DFT results

trigonal ZnRe<sub>2</sub>O<sub>8</sub> (zinc rhenium oxide) (P-3m1)
functional: r²SCAN+rVV10
electric field gradient V<sub>zz</sub> at Zn: -0.026 ×10²¹ V/m²
zinc electric field gradient (EFG) asymmetry parameter: 0.00
Zn NQCC (absolute value): 0.077 MHz
highest-frequency Zn NQR line: 0.023 MHz
electric field gradient V<sub>zz</sub> at Re: 1.73 ×10²¹ V/m²
rhenium electric field gradient (EFG) asymmetry parameter: 0.00

rhombohedral B<sub>6</sub>Ba<sub>7</sub>O<sub>18</sub>Sc (R-3)
functional: r²SCAN
electric field gradient V<sub>zz</sub> at Sc: 1.37 ×10²¹ V/m²
scandium electric field gradient (EFG) asymmetry parameter: 0.00
Sc NQCC (absolute value): 7.28 MHz
highest-frequency Sc NQR line: 1.56 MHz
electric field gradient V<sub>zz</sub> at B: 2.62 ×10²¹ V/m²
boron electric field gradient (EFG) asymmetry parameter: 0.17

Sc2Pt2Al3Ge (Cm)
functional: r²SCAN
electric field gradient V<sub>zz</sub> at Ge: -2.73 ×10²¹ V/m²
germanium electric field gradient (EFG) asymmetry parameter: 0.89
Ge NQCC (absolute value): 13.0 MHz
highest-frequency Ge NQR line: 2.01 MHz

orthorhombic At<sub>4</sub>PbTl<sub>2</sub> (Cmmm)
functional: r²SCAN+rVV10
electric field gradient V<sub>zz</sub> at Tl: -2.92 ×10²¹ V/m²
thallium electric field gradient (EFG) asymmetry parameter: 0.40
electric field gradient V<sub>zz</sub> at Pb: 0.50 ×10²¹ V/m²
lead electric field gradient (EFG) asymmetry parameter: 0.47

rhombohedral CrFe<sub>3</sub>Ni<sub>2</sub>O<sub>24</sub>P<sub>6</sub> (R3)
functional: r²SCAN+U
electric field gradient V<sub>zz</sub> at Cr: -6.69 ×10²¹ V/m²
chromium electric field gradient (EFG) asymmetry parameter: 0.00
Cr NQCC (absolute value): 24.2 MHz
highest-frequency Cr NQR line: 12.1 MHz

BaPb2Ti2O7 (R32)
functional: r²SCAN
electric field gradient V<sub>zz</sub> at Ti: 3.11 ×10²¹ V/m²
titanium electric field gradient (EFG) asymmetry parameter: 0.00
Ti NQCC (absolute value): 18.6 MHz
highest-frequency Ti NQR line: 3.98 MHz

tetragonal Ca<sub>2</sub>ClFeO<sub>3</sub> (P4/nmm)
functional: r²SCAN+U
electric field gradient V<sub>zz</sub> at Fe: 4.87 ×10²¹ V/m²
iron electric field gradient (EFG) asymmetry parameter: 0.00
electric field gradient V<sub>zz</sub> at Cl: -0.48 ×10²¹ V/m²
chlorine electric field gradient (EFG) asymmetry parameter: 0.00
Cl NQCC (absolute value): 0.958 MHz
highest-frequency Cl NQR line: 0.479 MHz

tetragonal Sr<sub>2</sub>InBiN (strontium indium bismuth nitride) (P4/mmm)
functional: r²SCAN+rVV10
electric field gradient V<sub>zz</sub> at Sr: -13.9 ×10²¹ V/m²
strontium electric field gradient (EFG) asymmetry parameter: 0.02
Sr NQCC (absolute value): 103 MHz
highest-frequency Sr NQR line: 17.1 MHz
electric field gradient V<sub>zz</sub> at In: -18.6 ×10²¹ V/m²
indium electric field gradient (EFG) asymmetry parameter: 0.00

Ta2Cu (I4/mcm)
functional: r²SCAN
electric field gradient V<sub>zz</sub> at Ta: -6.64 ×10²¹ V/m²
tantalum electric field gradient (EFG) asymmetry parameter: 0.25
Ta NQCC (absolute value): 509 MHz
highest-frequency Ta NQR line: 108 MHz
electric field gradient V<sub>zz</sub> at Cu: 4.12 ×10²¹ V/m²
copper electric field gradient (EFG) asymmetry parameter: 0.00

triclinic Cu<sub>2</sub>NiSnS<sub>4</sub> (copper nickel tin sulfide) (P1)
functional: r²SCAN
electric field gradient V<sub>zz</sub> at Ni: 6.70 ×10²¹ V/m²
nickel electric field gradient (EFG) asymmetry parameter: 0.69
Ni NQCC (absolute value): 26.3 MHz
highest-frequency Ni NQR line: 14.1 MHz
electric field gradient V<sub>zz</sub> at Sn: 1.01 ×10²¹ V/m²
tin electric field gradient (EFG) asymmetry parameter: 0.94

monoclinic Al<sub>2</sub>CaO<sub>6</sub>Si (P2<sub>1</sub>/c)
functional: r²SCAN
electric field gradient V<sub>zz</sub> at Ca: 4.67 ×10²¹ V/m²
calcium electric field gradient (EFG) asymmetry parameter: 0.30
Ca NQCC (absolute value): 4.61 MHz
highest-frequency Ca NQR line: 0.979 MHz
electric field gradient V<sub>zz</sub> at Si: -4.11 ×10²¹ V/m²
silicon electric field gradient (EFG) asymmetry parameter: 0.29

cubic Tl<sub>2</sub>ReBr<sub>6</sub> (thallium rhenium bromide) (Fm-3m)
functional: r²SCAN+rVV10
electric field gradient V<sub>zz</sub> at Tl: 0.005 ×10²¹ V/m²
thallium electric field gradient (EFG) asymmetry parameter: 0.00
electric field gradient V<sub>zz</sub> at Br: 28.1 ×10²¹ V/m²
bromine electric field gradient (EFG) asymmetry parameter: 0.00
Br NQCC (absolute value): 210 MHz
highest-frequency Br NQR line: 105 MHz

orthorhombic Br<sub>2</sub>Cu<sub>2</sub>O<sub>6</sub>PbSe<sub>2</sub> (Cmcm)
functional: r²SCAN+U
electric field gradient V<sub>zz</sub> at Pb: 8.05 ×10²¹ V/m²
lead electric field gradient (EFG) asymmetry parameter: 0.80
electric field gradient V<sub>zz</sub> at Cu: -15.0 ×10²¹ V/m²
copper electric field gradient (EFG) asymmetry parameter: 0.08
Cu NQCC (absolute value): 80.0 MHz
highest-frequency Cu NQR line: 40.0 MHz

monoclinic C<sub>3</sub>H<sub>8</sub>NaO<sub>6</sub>P (P2<sub>1</sub>/c)
functional: r²SCAN+rVV10
electric field gradient V<sub>zz</sub> at Na: 1.11 ×10²¹ V/m²
sodium electric field gradient (EFG) asymmetry parameter: 0.82
Na NQCC (absolute value): 2.80 MHz
highest-frequency Na NQR line: 1.55 MHz
electric field gradient V<sub>zz</sub> at P: 1.22 ×10²¹ V/m²
phosphorus electric field gradient (EFG) asymmetry parameter: 0.68

tetragonal CuGe<sub>2</sub>O<sub>7</sub>Ra<sub>2</sub> (P-42<sub>1</sub>m)
functional: r²SCAN+U
electric field gradient V<sub>zz</sub> at Ra: -27.1 ×10²¹ V/m²
radium electric field gradient (EFG) asymmetry parameter: 0.58
electric field gradient V<sub>zz</sub> at Cu: -19.6 ×10²¹ V/m²
copper electric field gradient (EFG) asymmetry parameter: 0.00
Cu NQCC (absolute value): 104 MHz
highest-frequency Cu NQR line: 52.2 MHz

hexagonal VNiP (vanadium nickel phosphide) (P-62m)
functional: r²SCAN
electric field gradient V<sub>zz</sub> at V: -3.38 ×10²¹ V/m²
vanadium electric field gradient (EFG) asymmetry parameter: 0.12
V NQCC (absolute value): 4.26 MHz
highest-frequency V NQR line: 0.911 MHz
electric field gradient V<sub>zz</sub> at Ni: 1.29 ×10²¹ V/m²
nickel electric field gradient (EFG) asymmetry parameter: 0.45

HfZr8Co2 (P-1)
functional: r²SCAN
electric field gradient V<sub>zz</sub> at Hf: -14.4 ×10²¹ V/m²
hafnium electric field gradient (EFG) asymmetry parameter: 0.77
Hf NQCC (absolute value): 1172 MHz
highest-frequency Hf NQR line: 235 MHz
electric field gradient V<sub>zz</sub> at Co: -4.71 ×10²¹ V/m²
cobalt electric field gradient (EFG) asymmetry parameter: 0.99

AgAu12In6 (P-1)
functional: r²SCAN
electric field gradient V<sub>zz</sub> at Ag: 2.95 ×10²¹ V/m²
silver electric field gradient (EFG) asymmetry parameter: 0.05

Cs3NaMo2S8 (P-3m1)
functional: r²SCAN+rVV10
electric field gradient V<sub>zz</sub> at Na: -0.28 ×10²¹ V/m²
sodium electric field gradient (EFG) asymmetry parameter: 0.00
Na NQCC (absolute value): 0.698 MHz
highest-frequency Na NQR line: 0.349 MHz
electric field gradient V<sub>zz</sub> at Mo: -2.12 ×10²¹ V/m²
molybdenum electric field gradient (EFG) asymmetry parameter: 0.00

Zr6MoAg (I4/mmm)
functional: r²SCAN
electric field gradient V<sub>zz</sub> at Mo: -6.49 ×10²¹ V/m²
molybdenum electric field gradient (EFG) asymmetry parameter: 0.00
Mo NQCC (absolute value): 3.45 MHz
highest-frequency Mo NQR line: 1.04 MHz
electric field gradient V<sub>zz</sub> at Ag: 1.19 ×10²¹ V/m²
silver electric field gradient (EFG) asymmetry parameter: 0.00

monoclinic C<sub>3</sub>Cr<sub>2</sub>S<sub>3</sub>V<sub>4</sub> (C2/c)
functional: r²SCAN
electric field gradient V<sub>zz</sub> at Cr: 0.39 ×10²¹ V/m²
chromium electric field gradient (EFG) asymmetry parameter: 0.35
Cr NQCC (absolute value): 1.40 MHz
highest-frequency Cr NQR line: 0.716 MHz

rhombohedral intermetallic Ba<sub>3</sub>Pd<sub>8</sub>Ag (R3m)
functional: r²SCAN
electric field gradient V<sub>zz</sub> at Ag: -2.95 ×10²¹ V/m²
silver electric field gradient (EFG) asymmetry parameter: 0.00

tetragonal intermetallic Ba<sub>2</sub>Au<sub>7</sub>Sn (P-4m2)
functional: r²SCAN
electric field gradient V<sub>zz</sub> at Ba: 3.16 ×10²¹ V/m²
barium electric field gradient (EFG) asymmetry parameter: 0.72
Ba NQCC (absolute value): 18.0 MHz
highest-frequency Ba NQR line: 9.76 MHz
electric field gradient V<sub>zz</sub> at Sn: -15.4 ×10²¹ V/m²
tin electric field gradient (EFG) asymmetry parameter: 0.00

tetragonal intermetallic Nb<sub>2</sub>CrFe (P4/mmm)
functional: r²SCAN
electric field gradient V<sub>zz</sub> at Nb: -0.49 ×10²¹ V/m²
niobium electric field gradient (EFG) asymmetry parameter: 0.28
Nb NQCC (absolute value): 3.78 MHz
highest-frequency Nb NQR line: 0.626 MHz
electric field gradient V<sub>zz</sub> at Cr: -1.97 ×10²¹ V/m²
chromium electric field gradient (EFG) asymmetry parameter: 0.00